DFT results

* EuPd (Cmcm): r²SCAN nearest-neighbour spacing d(Pd–Pd) 2.82 Å, shortest Eu–Pd distance 3.07 Å
* rhombohedral barium manganese neptunium sulfide (Ba₃MnNpS₆) (R3̄c): HSE calculated lowest direct bandgap 1.67 eV
* AuIn2Te (Pmn21): r2SCAN+rVV10 calculated Eg^SOC 0.00 eV
* hexagonal Ba₃LaRuIrO₉ (P6₃mc): r²SCAN E_form -2.38 eV per atom
* AgIr5S8 (F-43m): HSE calculated band gap in one spin channel 0.97 eV
* trigonal calcium iron zinc hydride (CaFeZn₂H₈) (P3̄): r²SCAN energy offset between the first and second valence bands 0.00 eV
* monoclinic SrLaCoFeO₆ (Cm): r2SCAN+U mean atomic volume 11.4 Å³/atom
* orthorhombic LaSb₃O₉ (Cmcm): HSE calculated lowest direct bandgap 3.51 eV, calculated Eg^SOC 3.52 eV, calculated direct gap Eg,dir with spin-orbit coupling included 3.52 eV
* tetragonal intermetallic V₅Ru₄Pt (P4/mmm): r²SCAN modulus of rigidity 91.2 GPa, elastic modulus (E) 241 GPa, Poisson coefficient 0.32, volumetric mass density 10.3 g cm⁻³, inverse volume compressibility 224 GPa, AU 0.16
* monoclinic lead magnesium tin chloride (PbMgSn₂Cl₈) (P2/m): r2SCAN+rVV10 shifted to the HSE06 gap static refractive index n(0) 2.04, high-frequency dielectric constant 4.15, real part of the complex refractive index at 589 nm 2.12, birefringence Δn at long wavelengths 0.041, Δn at 589 nm 0.038, Abbe number 17
* rhombohedral lanthanum yttrium phosphide (LaYP₂) (R3̄m): HSE calculated band gap 0.00 eV
* trigonal titanium tantalum gallium carbide (Ti₃TaGa₂C₂) (P3m1): r²SCAN imaginary part of the interband dielectric function at 0.5 eV 32, imaginary part of the interband dielectric function at 0.75 eV 33, imaginary part of the interband dielectric function at 1 eV 30, imaginary part of the interband dielectric function at 1.25 eV 22, imaginary part of the interband dielectric function at 1.5 eV 22, imaginary part of the interband dielectric function at 2 eV 19
* La3AgAl3Sn2 (P-62m): r²SCAN DOS at the Fermi level 0.44 per eV per atom
* orthorhombic intermetallic Ti₄VRu₃ (Pmmm): r²SCAN C11 376 GPa, C12 107 GPa, C13 105 GPa, C22 320 GPa, C23 155 GPa, C33 335 GPa
* tetragonal lanthanum zinc arsenide (LaZnAs₂) (P4/nmm): r²SCAN mean atomic volume 22.3 Å³/atom
* orthorhombic intermetallic Sc₂ZrZn₈ (Immm): r²SCAN 3d orbital population per Sc atom (occupied states) 2.4, DOS-weighted average of E − EF over occupied Sc 3d states -1.78 eV, 4d orbital population per Zr atom (occupied states) 3.7, DOS-weighted average of E − EF over occupied Zr 4d states -1.64 eV, 3d orbital population per Zn atom (occupied states) 9.9, DOS-weighted average of E − EF over occupied Zn 3d states -7.53 eV
* tetragonal strontium aluminum tantalate (P4/mmm): r²SCAN hull distance 59 meV atom⁻¹, cohesive energy per atom 6.53 eV per atom, volumetric mass density 6.61 g cm⁻³, ΔEf with SOC -3.312 eV per atom
* tetragonal intermetallic Sc₅Co₄Pt (P4/mmm): r2SCAN+SOC orbital moment of Pt for c-axis magnetisation 0.000 Bohr magnetons, Pt orbital moment for magnetization along [110] 0.020 Bohr magnetons
* tetragonal intermetallic TaGaAl₂ (I4/mmm): r²SCAN (remark: metallic, and in good metals electrons carry most of the heat) electronic thermal conductivity LσT at 300 K (Wiedemann–Franz) 34 W/m-K, B/G 1.31, compressional wave velocity 6.02 km/s, shear wave velocity 3.70 km/s, mean sound velocity vm 4.08 km/s, Debye characteristic temperature 486 K, κph,min 1.2 W/m-K
* trigonal CsRb₂K(TeO₃)₂ (P321): r2SCAN shifted to the HSE06 gap static refractive index n(0) 1.70, high-frequency dielectric constant 2.90, real part of the complex refractive index at 589 nm 1.74, birefringence Δn at long wavelengths 0.081, Δn at 589 nm 0.092, Abbe number 29
* VGaSn (Pnma): r²SCAN DOS at EF with SOC 0.38 per eV per atom
* tetragonal barium magnesium palladium germanide (Ba₂MgPd₄Ge₃) (P4̄m2): r²SCAN C11 108 GPa, C12 56.9 GPa, C13 66.3 GPa, C33 84.3 GPa, C44 36.0 GPa, C66 11.5 GPa
* Cr6C2N (P-31m): r²SCAN (remark: metallic, and in good metals electrons carry most of the heat) B/G 1.25, compressional wave velocity 7.32 km/s, shear wave velocity 4.55 km/s, mean sound velocity vm 5.02 km/s, Debye characteristic temperature 687 K, κph,min 1.9 W/m-K
* triclinic lead osmium fluoride (PbOsF₆) (P1̄): r²SCAN largest sphere-integrated spin magnetisation 1.00 Bohr magnetons
* Rb3Au7 (Cmmm): r²SCAN unscreened plasma frequency 3.36 eV, root-mean-square Fermi velocity 7.76 ×10⁵ m/s, ρλ 35.7 ×10⁻¹⁶ Ω m², plasma frequency along the direction where it is lowest 2.46 eV, maximum Drude plasma frequency 4.51 eV, ρ0λ along the best axis 20.4 ×10⁻¹⁶ Ω m²
* rhombohedral intermetallic Zn₂Ga₅ (R3̄m): r²SCAN average QTAIM atomic volume of Zn 15.5 Å3, average QTAIM atomic volume of Ga 19.0 Å3
* tetragonal KCrCl₂F (P4/mmm): r2SCAN+U magnetic moment 0.00 Bohr magnetons per atom
* hexagonal intermetallic LaCo₄Ga₆ (P6̄m2): r²SCAN magnetic moment 0.00 Bohr magnetons per atom
* ZnSiSb2 (I-42d): GW (G₀W₀@r2SCAN) calculated lowest direct bandgap 1.40 eV, quasiparticle renormalization factor Z at the VBM 0.77, renormalisation factor Z at the conduction-band minimum 0.78, calculated Eg^SOC 1.06 eV, calculated direct gap Eg,dir with spin-orbit coupling included 1.24 eV
* orthorhombic ordered BaTe₀.₅Se₀.₅ (Pmmn): r2SCAN+rVV10 modulus of rigidity 20.8 GPa, elastic modulus (E) 52.4 GPa, Poisson coefficient 0.26, volumetric mass density 5.05 g cm⁻³, inverse volume compressibility 36.0 GPa, AU 1.3
* orthorhombic NbAtCl₃ (Immm): r2SCAN+rVV10 shifted to the HSE06 gap calculated absorption onset relative to the band gap 0.34 eV, direct absorption edge (α = 10 μm⁻¹) 2.83 eV, α at 589 nm (direct transitions only) 0.50 per μm, ideal solar cell efficiency for a 0.5 μm thick absorber with direct absorption only 16.9 %
* triclinic rubidium plutonium iodide (Rb₂PuI₆) (P1̄): r2SCAN+rVV10 shifted to the HSE06 gap calculated absorption onset relative to the band gap 0.04 eV, direct absorption edge (α = 10 μm⁻¹) 1.93 eV, α at 589 nm (direct transitions only) 13 per μm, ideal solar cell efficiency for a 0.5 μm thick absorber with direct absorption only 30.5 %